Simulation summary

ZrPt2In7 in I4/mmm
functional: r2SCAN
volume per atom: 22.0 A^3/atom

Li2CoTi4O4(AsO4)4 in P1
functional: r2SCAN+U
bulk modulus B_0: 95 GPa

germanium arsenide in C2/m
functional: r2SCAN
ΔH_f: -0.06 eV atom⁻¹

MgCd2S3 in Cmc2_1
functional: G0W0@r2SCAN, before the exciton
computed QP gap E_g (G₀W₀, no e–h interaction): 3.44 eV